| Formula | Symmetry | Theory | Finite-temperature volume V at 300 K (DFT-PBEsol, vibrations included) [Å³ per atom] |
|---|---|---|---|
| Hf3AlN | Cmcm | PBEsol, at 300 K with vibrations | 16.48 |